Computed values

| Crystal | Case | Functional | Remark | Result |
|---|---|---|---|---|
| InGaZnO4 in a low-density amorphous state at 4.75 g/cm³ | O atom (bonded to 2 In and 1 Ga; 2.57 Å from the defect) at an O vacancy holding one H (charge -1; as H on metal; the missing O was bonded to 2 In and 1 Ga; nearest metals Ga at 1.7 Å, In at 2.6 Å, Ga at 3.2 Å, Zn at 3.3 Å and In at 3.5 Å) | HSE06 on r2SCAN geometries | such values missed their lab check; a learned potential made the glass; it may ionize in a larger cell; metals trap two of the electrons, and in HSE06 such forms are almost never as stable as charge +1 | ¹⁷O quadrupole coupling constant (C_Q) 5.41 MHz |
| Si dangling bond (backed by three N) with P in place of the Si near the interface of Si3N4 on the polar faces of GaN | 1.0 Å into the amorphous Si3N4 from interface 2, the N face, (000-1), of GaN against Si3N4 | r2SCAN | one site in one model; a metastable level in HSE06; the glass itself may hold the carrier; the same calculation in HSE06 missed its lab check | (+1/0) charge transition level above the VBM of GaN 0.89 eV |
| dried amorphous SiO2 substrate with exposed, strained silicon sites and 1.4 × 10¹⁴ free OH groups per cm² | O atom (in CO; bonded to C) of reacted CO (inserted into a surface Si-O bond), coverage 0.69 per nm² | HSE06 ΔSCF on r2SCAN+rVV10 geometries | its lab check passed, but had no case like this; one small patch, and a learned potential made the glass; the surface is metastable, as it has a lower form; other products may be lower | O 1s BE (vs. E_vac of the adsorbate-free surface, one-point calibration to experiment) 538.13 eV; O 1s CLS relative to the substrate component -0.03 eV |
| the reaction SiH3OH* → SiH3* + OH* on Ru/Si-terminated CsCl-type RuSi(110) | - | rev-vdW-DF2 | not checked against measurements | reaction energy E_rxn, non-interacting separate adsorbates 0.66 eV |